Formula	Symmetry	Theory	Calculated band gap [eV]
Hg2ZnS3	Cmc21	G0W0 with spin-orbit coupling	1.25